Crystal & Symmetry & Functional & Remark & E$_{form}$ [eV atom⁻¹] \\
\hline
spinel CdIn$_2$O$_4$ & Fd$\bar{3}$m, no. 227 & MACE-MPA-0+D3(BJ) (machine-learned potential) & - & -1.7 \\
CdMn$_3$Te$_4$ & P$\bar{3}$m1, no. 164 & PET-OMat-S (machine-learned potential) & not the ground state & -0.1 \\